Calculated properties

LaLuSe<sub>3</sub> (Pnma) was studied in r2SCAN+rVV10, where its net moment equals 0.00 μB per atom. Li<sub>3</sub>Hg<sub>2</sub>Zn<sub>7</sub>In<sub>3</sub>S<sub>15</sub> (Cm) was studied in r2SCAN, where its volume equals 20.1 Å³ per atom. Within r2SCAN+U, RbNi2AlO6 (R-3) is found to have a bulk modulus of 75 GPa. K4PbSnGe2 (I-4) was studied in HSE06, where its calculated least direct gap equals 1.33 eV and its calculated band gap with spin-orbit coupling equals 1.16 eV. GdAg16Al7B8O32 (I-4) was studied in r2SCAN (remark: the magnetic order is undecided), where its net moment equals 0.11 μB per atom. Ta<sub>5</sub>Ge<sub>3</sub> (I4/mcm) was studied in r2SCAN, where its bulk modulus equals 215 GPa. Within a hydrogen-like model (on r2SCAN+rVV10's band mass), hydrogen in an interstitial position in Ag2HgSnTe2S2 (C2) (remark: a hydrogen-like estimate) is found to have a defect's deepest level, from the nearer band edge of 0.01 eV and a defect's donor level, below the conduction-band bottom of 0.01 eV. Within r2SCAN+rVV10, MnGeO4 (Pnma) is found to have an energy of formation of -1.97 eV per atom.